Computed values

| compound | space group | theory | result |
|---|---|---|---|
| monoclinic Tl₂OsCl₆ | C2/m | r2SCAN+rVV10 | mean electron effective mass 3.80 electron masses |
| monoclinic PtCu₂Ga₂ | C2/m | r²SCAN | electrons per atom (filled shells, Ga 4p) 2.4; band centre from the Fermi level (filled shells, Ga 4p) -4.56 eV |
| orthorhombic Mg₂NiRuSb₂ | Ibam | r²SCAN | unscreened plasma energy of free electrons 2.84 eV; least unscreened plasma energy over polarisations 2.54 eV; lowest plasmon 17.00 eV; sunlight absorbed by an opaque piece 56 %; daylight through a 10 nm film 44 %; width of hyperbolic range 0.00 eV |
| C8H4Br2O2 | C2/c | r2SCAN+rVV10 | electron mass (along b) 2.2 m_e; electron mass (at 7° from c) 3.6 m_e; electron mass (at 7° from the normal to the bc plane) 18 m_e |
| tetragonal FeRhAl₂ | I4/mmm | r²SCAN | plasma frequency 3.79 eV; rms Fermi velocity 5.61 ×10⁵ m/s; resistivity times mean free path 21.1 ×10⁻¹⁶ Ω m²; lowest plasma frequency 3.58 eV; highest plasma frequency 3.88 eV; resistivity times mean free path along best axis 20.3 ×10⁻¹⁶ Ω m² |
| trigonal K₃NaPd₂F₉ | P-3m1 | r²SCAN | largest spin moment within a sphere 0.89 μB |
| monoclinic RbCaSnCl₅ | C2/c | r2SCAN+rVV10 | volume 32.4 Å³ per atom |
| cubic ScIrPtAl | F-43m | r²SCAN | volume 15.5 Å³ per atom |
| La2Pd5Sn2 | P4/mmm | r²SCAN | mean Bader basin volume (La) 21.5 Å³; mean Bader basin volume (Pd) 20.7 Å³; mean Bader basin volume (Sn) 22.4 Å³ |
| monoclinic Zr₂Fe₂GeSiC | Cm | r²SCAN | field gradient Vzz (C) -1.53 ×10²¹ V/m²; field gradient's asymmetry (C) 0.45 |
| cubic Na₆O(SeO₄)₂ | Fm-3m | HSE | theoretical band gap 3.31 eV |
| Au2ScO4 | C2/c | r²SCAN | theoretical band gap 0.62 eV |
| hexagonal Pd₂AgAu₃In₃ | P-62m | r²SCAN | mean Bader charge (Pd) -0.39 e; mean Bader charge (Ag) 0.05 e; mean Bader charge (Au) -0.48 e; mean Bader charge (In) 0.72 e |
| tetragonal Au₈Zn₅Ga | I-4 | r²SCAN | states at Fermi level with spin-orbit coupling 0.29 per eV per atom |
| cubic Co₇Pt | Fm-3m | r2SCAN + spin-orbit coupling | spin magnetisation 1.73 T |
| BaLaI4 | C2/c | r2SCAN+rVV10 | mean Bader basin volume (Ba) 28.8 Å³; mean Bader basin volume (La) 24.6 Å³; mean Bader basin volume (I) 47.3 Å³ |
| monoclinic K₂ZnPH | P2₁/m | r²SCAN | energy above hull 28 meV/atom; cohesive energy 2.23 eV/atom; density 2.40 g/cm³ |
| tetragonal SnF₄ | I4/mmm | r2SCAN+rVV10 | gap slope with pressure 33.0 meV/GPa; theoretical gap slope with log volume -1.50 eV; theoretical least direct gap slope with log volume -0.88 eV; hydrostatic bulk modulus 45.4 GPa |
| Ba5Ge4 | C2/m | r²SCAN | interband ε2 (3 eV) 12; interband ε2 (5 eV) 6.1 |
| tetragonal Fe₄NiPt₅ | P4/mmm | r²SCAN | interband ε2 (3 eV) 15; interband ε2 (5 eV) 6.4 |
| cubic Sr₄Zn₆F₁₉ | I23 | r²SCAN | shear modulus 30.0 GPa; Young's modulus 78.3 GPa; Poisson ratio 0.31; density 4.85 g/cm³; hydrostatic bulk modulus 67.4 GPa; universal anisotropy index 0.10 |
| monoclinic AgPuS₂ | P2₁/m | r²SCAN | largest spin moment within a sphere 4.72 μB |
| Au3Sb | Pnma | r²SCAN | permittivity at 633 nm (ε1) -18; permittivity at 633 nm (ε2) 24 |
| tetragonal K₂Mg₂SbAs | P4mm | r2SCAN+rVV10 | electron density of states mass 0.21 m_e; effective density of conduction states at 300 K 2.5e+18 per cm³; distance to the next conduction band 0.35 eV; hole mass 0.65 m_e; hole density of states mass 3.4 m_e; effective density of valence states at 300 K 1.5e+20 per cm³ |